Calculated properties

crystal; space group; system; functional; remark; result
Ga5AlN5As; Cm, No. 8; neutral nitrogen vacancy defect (site 2 of 5), 36 atoms/cell; r2SCAN; -; D(E) averaged from about 0.4 eV below to about 0.4 eV above E_F 0.099 states/eV per atom
D019 WIr3; -; iron atom occupying a tungsten lattice site, 1-in-6 replacement; HSE06; doubtful: it includes the strain energy of another functional's geometry; substitution energy 0.07 eV
Nb4MoGe3; I4/mcm, No. 140; (101) surface plane, 4.5 Å slab; HSE06; -; work function φ 4.40 eV
SrMgIn3; I-4m2, No. 119; silver atom occupying an indium lattice site (5-fold site), 1-in-15 replacement; r2SCAN; -; D(E) averaged from about 0.4 eV below to about 0.4 eV above E_F 0.292 states/eV per atom
MgAg3; P6_3/mmc, No. 194; (0001) surface plane, 9.5 Å slab; PBEsol; doubtful; work function φ 4.41 eV
In2GaAlSe6; C2/c, No. 15; (110) surface plane, 8.7 Å slab; PBEsol; -; electron affinity χ 4.51 eV
Co4ZnGa3; R-3m, No. 166; (10-10) surface plane, 3.5 Å slab; r2SCAN; doubtful; specific surface energy 1.70 J m-2
NaSr2InBr6; R3, No. 146; -; HSE06; -; "cell parameter a 7.864 Å; cell length c 20.89 Å"
Ta4IrCo; P4/mcc, No. 124; neutral cobalt vacancy defect, vs. pure elements, 24 atoms/cell; PET-OMat-S (machine-learned potential); -; ΔE_f 2.49 eV
Sc4ZrNi2Bi; Fmmm, No. 69; tin atom occupying a bismuth lattice site, 1-in-4 replacement; PBEsol; -; D(E) averaged from about 0.4 eV below to about 0.4 eV above E_F 1.117 states/eV per atom
CaMgIn; Pnma, No. 62; (001) surface plane, 8.7 Å slab; AM05; -; work function φ 2.42 eV
Ba2ZnAl2; Immm, No. 71; (010) surface plane, 13.7 Å slab; vdW-DF; -; calculated electronic band gap 0.00 eV
manganese monogermanide (MnGe); P6/mmm, No. 191; (10-10) surface plane, 15.9 Å slab; HSE06; -; "D(E) averaged from about 0.2 eV below to about 0.2 eV above E_F 0.391 states/eV per atom; electron spin polarization in an energy window around E_F -11.79 %; maximum local spin moment 3.590 μB"
TaNb3Fe8; R3m, No. 160; -; r2SCAN; -; "D(E) averaged from about 0.4 eV below to about 0.4 eV above E_F 0.958 states/eV per atom; electron spin polarization in an energy window around E_F 30.20 %; maximum local spin moment 2.502 μB"
SrSnS2; Pmn2_1, No. 31; (100) surface plane, 8.3 Å slab; HISS; -; calculated smallest valence-to-conduction band gap at the same k-point 2.211 eV
LaPbO2Cl; P21/m; -; PBEsol; -; "orientationally averaged effective hole mass (harmonic average) 1.555 m₀; Hill-averaged shear modulus G_H 16.27 GPa; Hill-averaged Young's modulus 42.82 GPa; Hill-averaged Poisson ratio 0.316; longitudinal wave speed c_L in a polycrystal 3.117 km s⁻¹"